DFT results

crystal & symmetry & system & functional & lowest optical phonon at the zone centre (negative if imaginary) [cm⁻¹] \\
\hline
BaSrCu2Zn2 & P-3m1, trigonal & - & PET-OMAD-S (machine-learned potential) & 56.79 \\
Cd4Hg3S6Se & R3m, rhombohedral & pressurized to 1 GPa & PET-MAD-S 1.6+D3(BJ) (machine-learned potential) & 13.18 \\